Simulation summary

bismuth antimonide (#160), uniaxial strain ε = +4.5% along [0001]
functional: PW91
remark: without LO-TO splitting
top zone-centre optical mode: 131 cm^-1

tetra-auricupride (AuCu)
functional: PET-OMat-S (machine-learned potential)
remark: without LO-TO splitting
top zone-centre optical mode: 188 cm^-1

ScInO$_3$ (#161), (0001) plane strained biaxially by -1.5%
functional: PET-OMAD-S (machine-learned potential)
remark: without LO-TO splitting
top zone-centre optical mode: 632 cm^-1

CuPt-ordered InGaSb$_2$, (0001) plane strained biaxially by +1%
functional: PET-OMat-S (machine-learned potential)
remark: without LO-TO splitting
top zone-centre optical mode: 190 cm^-1